Task: estimate the HSE06 ΔSCF on r²SCAN+rVV10 geometries result for an N atom (in C8H25N4Zr; bonded to H, 2 C and Zr) of reacted Zr(NMe2)4 (turned into C8H25N4Zr (with H from the slab, on O)) on (0001)-oriented β-Si₃N₄ with surface concentrations of 6.0 × 10¹⁴ OH/cm² and 6.0 × 10¹⁴ NH/cm² (coverage 0.67 per nm²) (remark: its lab check passed, but had no case like this; the surface is metastable, as it has a lower form; other products may be lower).
Answer: N 1s binding energy (referenced to the vacuum level of the adsorbate-free surface, calibrated to one measured line) 405.95 eV and N 1s core-level shift with respect to the substrate line 3.05 eV

Q: What does PBEsol ΔSCF on r²SCAN+rVV10 geometries give for an N atom (bonded to 2 C and Si, and to W of the surface; one of 3 alike) of intact adsorbed SiH(NMe2)3 on bare W(110) (coverage 0.88 per nm²) (remark: its lab check passed, but had no case like this; at best metastable, as a reacted form is lower)?
A: The BE(N 1s) relative to the Fermi edge with single-line experimental calibration is 399.42 eV.

Task: estimate the PBEsol ΔSCF on r²SCAN+rVV10 geometries result for an N atom (bonded to H and 2 C, and to Mo of the surface) of intact adsorbed HNEtMe on clean Mo(110) (coverage 0.89 per nm²) (remark: its lab check passed, but had no case like this).
Answer: BE(N 1s) relative to the Fermi edge with single-line experimental calibration 399.95 eV

Q: What does HSE06 ΔSCF on r²SCAN+rVV10 geometries give for an N atom (bonded to 2 C and Sn, and to Hf of the surface; one of 2 alike) of intact adsorbed Sn(NMe2)4 on clean (1̄11) face of HfO₂ in the monoclinic phase (coverage 0.76 per nm²) (remark: its lab check passed, but had no case like this)?
A: The N 1s binding energy (referenced to the vacuum level of the adsorbate-free surface, calibrated to one measured line) is 403.24 eV.

Q: What does RPBE ΔSCF on r²SCAN+rVV10 geometries give for an N atom (bonded to 2 C and Sn; N-C 1.43 to 1.44 Å, N-Sn 2.13 Å) of intact adsorbed Sn(NMe2)4 on clean (100) facet of the cubic polymorph of TaN (distorted structure) (coverage 0.65 per nm²) (remark: its lab check passed, but had no case like this; the thin slab distorts; the surface is metastable, as it has a lower form; the slab is probably too thin, so it may be 0.4 eV off; at best metastable, as a reacted form is lower)?
A: The BE(N 1s) relative to the Fermi edge with single-line experimental calibration is 398.70 eV and the N 1s core-level shift with respect to the substrate line is 0.25 eV.

Task: estimate the HSE06 ΔSCF on r²SCAN+rVV10 geometries result for a surface N atom (bonded to 3 Ga, and to Sn of the adsorbate; 0.1 Å above the adsorbate-free surface's top heavy atom) beside intact adsorbed Sn(NMe2)4 on GaN(101̄0) (clean surface) (coverage 1.01 per nm²) (remark: its lab check passed, but had no case like this).
Answer: N 1s binding energy (referenced to the vacuum level of the adsorbate-free surface, calibrated to one measured line) 402.03 eV and N 1s core-level shift with respect to the substrate line 0.24 eV

Task: estimate the r²SCAN ΔSCF on r²SCAN+rVV10 geometries result for an N atom (in C2H6N; bonded to 2 C, and to Si of the surface) of the adsorbed product of the step SiMe3(NMe2) → SiMe3* + NMe2* on hydroxyl-free, siloxane-reconstructed α-quartz SiO₂(0001) surface (coverage 0.70 per nm²) (remark: its lab check passed, but had no case like this; the product may have lower forms).
Answer: N 1s binding energy (referenced to the vacuum level of the adsorbate-free surface, calibrated to one measured line) 404.14 eV

Q: What does PBEsol ΔSCF on r²SCAN+rVV10 geometries give for an N atom (bonded to 2 C and Si) of intact adsorbed SiH2(NEt2)2 on amorphous Al₂O₃ surface at a coverage of 7.2 OH per nm² (coverage 0.45 per nm²) (remark: its lab check passed, but had no case like this; one small patch, and a learned potential made the glass; the surface is metastable, as it has a lower form)?
A: The N 1s binding energy (referenced to the vacuum level of the adsorbate-free surface, calibrated to one measured line) is 403.88 eV.